DFT results

PET-OMat-S (machine-learned potential) predicts that B1 Mn3 N3 (P4/mmm, #123) has a formation enthalpy of -0.17 eV atom⁻¹.

MACE-MPA-0 (machine-learned potential) predicts that Pd1 Si1 V6 (Pm-3, #200) has a formation enthalpy of -0.30 eV atom⁻¹.

PET-OMAD-S (machine-learned potential) predicts that Pt1 Si2 Zr1 (Pmn2_1, #31) has a formation enthalpy of -0.80 eV atom⁻¹.

r2SCAN+rVV10 gives O5 Pb2 Sb2 (P-3m1, #164) a formation enthalpy of -0.93 eV atom⁻¹.

rev-vdW-DF2 gives C4 Ge2 Pb3 Sn3 (P3m1, #156) a formation enthalpy of 0.96 eV atom⁻¹.

MACE-MPA-0 (machine-learned potential) predicts that ScCu2GaO4 (P-3m1) has a formation enthalpy of -1.97 eV atom⁻¹.

r2SCAN gives Mg3ZnO4 (P3m1) a formation enthalpy of -2.59 eV atom⁻¹.

rVV10 predicts that Ag2TeO3 (Pma2) has a formation enthalpy of -0.60 eV atom⁻¹.

PW91 predicts that Al3GaO6 (R3) (remark: doubtful: it includes the strain energy of another functional's geometry) has a formation enthalpy of -2.74 eV atom⁻¹.

PET-OMat-S (machine-learned potential) gives C1 Mn6 N1 Ni2 (P4/mmm, #123) a formation enthalpy of -0.11 eV atom⁻¹.

rSCAN gives Re2SSe3 (P3m1) (remark: doubtful: it includes the strain energy of another functional's geometry) a formation enthalpy of -0.17 eV atom⁻¹.

PBE gives C5 Ge1 Si4 (P3m1, #156) a formation enthalpy of -0.12 eV atom⁻¹.